Task: estimate the GGA-PBEsol result for the orthorhombic Si<sub>2</sub>CGe (100) surface (Pmn2<sub>1</sub>) (10.1 Å thick film).
Answer: electron affinity 4.56 eV

Q: What does GGA-PBE give for a two-dimensional (2D) nanosheet of monoclinic HfSn<sub>3</sub>Se<sub>8</sub> (P2/m) (2 layers thick)?
A: The electron affinity is 5.60 eV.

Q: What does GGA-PBE give for the (111) surface of antifluorite Mg2Sn (Fm-3m) (3.9 Å film)?
A: The electron affinity is 3.40 eV.

Q: What does HSE give for the (111) surface of vacancy-ordered double perovskite rubidium hexabromostannate(IV) (Fm-3m) (12.7 Å thick film)?
A: The electron affinity is 4.72 eV.